Simulation summary

Ga4Al3Sb7 in R3, Cd incorporated on the Ga sublattice (site 2 of 2), substitution level 1/8 by HSE06 (remark: doubtful: it includes the strain energy of another functional's geometry) => substitution energy 1.0 eV
Ba2LaTaO6 in C2/m, S substituting for O (4-fold site), 4.17% S by HSE06 => lattice constant a 10.66 Å, lattice constant b 6.175 Å, lattice constant c 6.226 Å, mean distance from the doped site to its nearest neighbour 2.486 Å, change in volume per atom 2.366 %
ZrI2, neutral I vacancy (site 2 of 2) in a sheet, 36-atom cell by HSE06 (remark: doubtful) => computed widest gap near the Fermi level 0.568 eV, computed gap between filled and empty levels 0.568 eV
CdIn7P4As3Sb in P1, distant dopant pair by WC (remark: doubtful: it includes the strain energy of another functional's geometry) => interaction energy of the pair (negative for attraction) 0.315 eV